Calculated properties

compound, case, method, remark, result
non-crystalline InGaZnO₄, "O atom (of a hydroxyl; neighbours Ga at 1.89 Å (which has 4 O), Ga at 1.89 Å (4 O); H at 1.005 Å; 1.0 Å from the defect) at interstitial H (charge +1; as a hydroxyl; nearest metals Ga at 2.4 Å, Zn at 2.6 Å, Ga at 2.6 Å, Ga at 3.1 Å and Zn at 3.1 Å), 1 eV broadening, energy scale calibrated to ZnO's measured peak", r²SCAN with half a core hole, such values missed their lab check; a learned potential made the glass, oxygen K-edge XAS onset (0.25 Mb cross-section threshold) 534.58 eV; absorption-weighted mean photon energy ⟨E⟩ at the O K edge from 528 to 548 eV 540.55 eV; energy of the 1st of 2 peaks in the oxygen K-edge X-ray absorption spectrum 536.8 eV; hν at the 2nd of 2 O K-edge absorption maxima 541.5 eV
amorphous In-Ga-Zn oxide (In:Ga:Zn = 2:1:2), "O atom (neighbours Ga at 1.92 Å (which has 5 O), Ga at 2.05 Å (5 O), In at 2.40 Å (7 O), In at 2.44 Å (6 O)), defect-free, quenched sample 1, 1 eV broadening, energy scale calibrated to ZnO's measured peak", r²SCAN with half a core hole, such values missed their lab check; a learned potential made the glass, oxygen K-edge XAS onset (0.25 Mb cross-section threshold) 531.78 eV; absorption-weighted mean photon energy ⟨E⟩ at the O K edge from 528 to 548 eV 538.58 eV; energy of the 1st of 2 peaks in the oxygen K-edge X-ray absorption spectrum 534.3 eV; hν at the 2nd of 2 O K-edge absorption maxima 538.2 eV
amorphous oxide of In and Zn in the atomic ratio 1:1, "mean spectrum of 8 random O atoms, defect-free, quenched sample 3, 1 eV broadening, energy scale calibrated to ZnO's measured peak", r²SCAN with a full core hole, such values missed their lab check; a learned potential made the glass, oxygen K-edge XAS onset (0.25 Mb cross-section threshold) 531.94 eV; absorption-weighted mean photon energy ⟨E⟩ at the O K edge from 528 to 548 eV 538.41 eV; energy of the 1st of 2 peaks in the oxygen K-edge X-ray absorption spectrum 533.8 eV; hν at the 2nd of 2 O K-edge absorption maxima 537.6 eV
"amorphous multicomponent oxide with In, Ga and Zn cations in a mole ratio of 1:1:2", "O atom (neighbours Ga at 1.83 Å (which has 4 O), Ga at 1.84 Å (4 O), In at 2.21 Å (6 O)), defect-free, quenched sample 1, 1 eV broadening, energy scale calibrated to ZnO's measured peak", r²SCAN with half a core hole, such values missed their lab check; a learned potential made the glass, oxygen K-edge XAS onset (0.25 Mb cross-section threshold) 532.57 eV; absorption-weighted mean photon energy ⟨E⟩ at the O K edge from 528 to 548 eV 538.93 eV; energy of the 1st of 2 peaks in the oxygen K-edge X-ray absorption spectrum 535.9 eV; hν at the 2nd of 2 O K-edge absorption maxima 539.5 eV
"amorphous multicomponent oxide with In, Ga and Zn cations in a mole ratio of 4:2:3", "mean spectrum of 8 random O atoms, defect-free, quenched sample 4, 1 eV broadening, energy scale calibrated to ZnO's measured peak", LAK with a full core hole on r²SCAN geometries, such values missed their lab check; a learned potential made the glass, oxygen K-edge XAS onset (0.25 Mb cross-section threshold) 531.68 eV; absorption-weighted mean photon energy ⟨E⟩ at the O K edge from 528 to 548 eV 538.55 eV; O K-edge NEXAFS peak energy (sole peak) 534.3 eV
amorphous In2O3, "O atom (neighbours In at 2.08 Å (which has 4 O), In at 2.19 Å (4 O), In at 2.24 Å (5 O), In at 2.29 Å (7 O); 2.55 Å from the defect) at an O vacancy (charge 0; the missing O was bonded to 3 In; nearest metals In at 1.8 Å, In at 1.8 Å, In at 2.5 Å, In at 3.4 Å and In at 3.7 Å), 1 eV broadening, energy scale calibrated to ZnO's measured peak", LAK with a full core hole on r²SCAN geometries, such values missed their lab check; a learned potential made the glass, oxygen K-edge XAS onset (0.25 Mb cross-section threshold) 530.91 eV; absorption-weighted mean photon energy ⟨E⟩ at the O K edge from 528 to 548 eV 538.26 eV; energy of the 1st of 3 peaks in the oxygen K-edge X-ray absorption spectrum 533.6 eV; hν at the 2nd of 3 O K-edge absorption maxima 540.8 eV; O K-edge photoabsorption peak location (no. 3 of 3) 544.1 eV
"amorphous multicomponent oxide with In, Ga and Zn cations in a mole ratio of 5:1:3", "O atom (neighbours Zn at 1.98 Å (which has 4 O), In at 2.12 Å (5 O), In at 2.17 Å (5 O), In at 2.26 Å (6 O)), defect-free, quenched sample 4, 1 eV broadening, energy scale calibrated to ZnO's measured peak", r²SCAN with half a core hole, such values missed their lab check; a learned potential made the glass, oxygen K-edge XAS onset (0.25 Mb cross-section threshold) 531.76 eV; absorption-weighted mean photon energy ⟨E⟩ at the O K edge from 528 to 548 eV 538.39 eV; energy of the 1st of 2 peaks in the oxygen K-edge X-ray absorption spectrum 534.2 eV; hν at the 2nd of 2 O K-edge absorption maxima 540.4 eV
"amorphous multicomponent oxide with In, Ga and Zn cations in a mole ratio of 5:1:6", "O atom (neighbours Zn at 1.96 Å (which has 5 O), Zn at 2.05 Å (4 O), In at 2.16 Å (6 O), In at 2.24 Å (5 O)), defect-free, quenched sample 1, 1 eV broadening, energy scale calibrated to ZnO's measured peak", LAK with a full core hole on r²SCAN geometries, such values missed their lab check; a learned potential made the glass, oxygen K-edge XAS onset (0.25 Mb cross-section threshold) 531.40 eV; absorption-weighted mean photon energy ⟨E⟩ at the O K edge from 528 to 548 eV 538.51 eV; energy of the 1st of 3 peaks in the oxygen K-edge X-ray absorption spectrum 534.0 eV; hν at the 2nd of 3 O K-edge absorption maxima 538.4 eV; O K-edge photoabsorption peak location (no. 3 of 3) 545.9 eV
amorphous In-Ga-Zn oxide (In:Ga:Zn = 2:1:1), "O atom (neighbours Ga at 1.90 Å (which has 6 O), Zn at 2.02 Å (4 O), In at 2.12 Å (5 O), In at 2.29 Å (6 O)), defect-free, quenched sample 3, 1 eV broadening, energy scale calibrated to ZnO's measured peak", r²SCAN with half a core hole, such values missed their lab check; a learned potential made the glass, oxygen K-edge XAS onset (0.25 Mb cross-section threshold) 531.71 eV; absorption-weighted mean photon energy ⟨E⟩ at the O K edge from 528 to 548 eV 539.00 eV; energy of the 1st of 2 peaks in the oxygen K-edge X-ray absorption spectrum 535.4 eV; hν at the 2nd of 2 O K-edge absorption maxima 539.7 eV
"amorphous multicomponent oxide with In, Ga and Zn cations in a mole ratio of 1:3:6", "O atom (neighbours Zn at 2.01 Å (which has 4 O), Ga at 2.06 Å (5 O), Zn at 2.16 Å (5 O), In at 2.21 Å (6 O)), defect-free, quenched sample 4, 1 eV broadening, energy scale calibrated to ZnO's measured peak", r²SCAN with half a core hole, such values missed their lab check; a learned potential made the glass, oxygen K-edge XAS onset (0.25 Mb cross-section threshold) 531.96 eV; absorption-weighted mean photon energy ⟨E⟩ at the O K edge from 528 to 548 eV 538.43 eV; energy of the 1st of 3 peaks in the oxygen K-edge X-ray absorption spectrum 534.2 eV; hν at the 2nd of 3 O K-edge absorption maxima 536.9 eV; O K-edge photoabsorption peak location (no. 3 of 3) 539.9 eV
amorphous oxide of In and Ga in the atomic ratio 1:1, "O atom (neighbours Ga at 1.97 Å (which has 5 O), In at 2.10 Å (5 O), In at 2.29 Å (5 O), In at 2.33 Å (5 O)), defect-free, quenched sample 1, rearranged to a lower form, 1 eV broadening, energy scale calibrated to ZnO's measured peak", r²SCAN with a full core hole, such values missed their lab check; a learned potential made the glass, oxygen K-edge XAS onset (0.25 Mb cross-section threshold) 531.74 eV; absorption-weighted mean photon energy ⟨E⟩ at the O K edge from 528 to 548 eV 538.35 eV; energy of the 1st of 4 peaks in the oxygen K-edge X-ray absorption spectrum 533.0 eV; hν at the 2nd of 4 O K-edge absorption maxima 535.0 eV; O K-edge photoabsorption peak location (no. 3 of 4) 537.1 eV; 4th peak energy in O K-XANES (of 4 peaks) 539.5 eV
"amorphous multicomponent oxide with In, Ga and Zn cations in a mole ratio of 1:3:2", "O atom (neighbours Zn at 1.96 Å (which has 5 O), Zn at 2.05 Å (5 O), Zn at 2.05 Å (5 O), In at 2.11 Å (6 O)), defect-free, quenched sample 3, 1 eV broadening, energy scale calibrated to ZnO's measured peak", LAK with a full core hole on r²SCAN geometries, such values missed their lab check; a learned potential made the glass, oxygen K-edge XAS onset (0.25 Mb cross-section threshold) 531.87 eV; absorption-weighted mean photon energy ⟨E⟩ at the O K edge from 528 to 548 eV 538.62 eV; energy of the 1st of 3 peaks in the oxygen K-edge X-ray absorption spectrum 533.9 eV; hν at the 2nd of 3 O K-edge absorption maxima 537.8 eV; O K-edge photoabsorption peak location (no. 3 of 3) 540.4 eV
amorphous In-Ga-Zn oxide (In:Ga:Zn = 3:1:1), "O atom (neighbours In at 2.24 Å (which has 6 O), In at 2.28 Å (5 O), In at 2.32 Å (6 O), Zn at 2.32 Å (5 O), In at 2.38 Å (6 O)), defect-free, quenched sample 3, 1 eV broadening, energy scale calibrated to ZnO's measured peak", r²SCAN with half a core hole, such values missed their lab check; a learned potential made the glass, oxygen K-edge XAS onset (0.25 Mb cross-section threshold) 531.09 eV; absorption-weighted mean photon energy ⟨E⟩ at the O K edge from 528 to 548 eV 538.03 eV; energy of the 1st of 2 peaks in the oxygen K-edge X-ray absorption spectrum 532.9 eV; hν at the 2nd of 2 O K-edge absorption maxima 538.8 eV
amorphous In-Ga-Zn oxide (In:Ga:Zn = 10:1:1), "O atom (neighbours In at 2.12 Å (which has 5 O), In at 2.14 Å (5 O), In at 2.20 Å (5 O), Zn at 2.32 Å (5 O)), defect-free, quenched sample 1, 1 eV broadening, energy scale calibrated to ZnO's measured peak", LAK with a full core hole on r²SCAN geometries, such values missed their lab check; a learned potential made the glass, oxygen K-edge XAS onset (0.25 Mb cross-section threshold) 531.52 eV; absorption-weighted mean photon energy ⟨E⟩ at the O K edge from 528 to 548 eV 538.01 eV; energy of the 1st of 2 peaks in the oxygen K-edge X-ray absorption spectrum 533.4 eV; hν at the 2nd of 2 O K-edge absorption maxima 536.9 eV
amorphous In-Ga-Zn oxide (In:Ga:Zn = 1:1:4), "O atom (neighbours Ga at 1.81 Å (which has 4 O), Zn at 1.86 Å (4 O), Zn at 2.03 Å (5 O)), defect-free, quenched sample 1, 1 eV broadening, energy scale calibrated to ZnO's measured peak", r²SCAN with half a core hole, such values missed their lab check; a learned potential made the glass, oxygen K-edge XAS onset (0.25 Mb cross-section threshold) 532.16 eV; absorption-weighted mean photon energy ⟨E⟩ at the O K edge from 528 to 548 eV 538.99 eV; energy of the 1st of 4 peaks in the oxygen K-edge X-ray absorption spectrum 536.2 eV; hν at the 2nd of 4 O K-edge absorption maxima 538.6 eV; O K-edge photoabsorption peak location (no. 3 of 4) 542.8 eV; 4th peak energy in O K-XANES (of 4 peaks) 545.1 eV
amorphous In-Ga oxide (In:Ga = 3:1), "O atom (of a hydroxyl; neighbours Ga at 1.93 Å (which has 4 O), In at 2.23 Å (6 O); H at 0.980 Å; 0.98 Å from the defect) at interstitial H (charge +1; as a hydroxyl; nearest metals Ga at 2.5 Å, In at 2.7 Å, Ga at 2.9 Å, Ga at 3.2 Å and In at 3.2 Å), 1 eV broadening, energy scale calibrated to ZnO's measured peak", r²SCAN with a full core hole, such values missed their lab check; a learned potential made the glass, oxygen K-edge XAS onset (0.25 Mb cross-section threshold) 533.84 eV; absorption-weighted mean photon energy ⟨E⟩ at the O K edge from 528 to 548 eV 539.20 eV; O K-edge NEXAFS peak energy (sole peak) 536.6 eV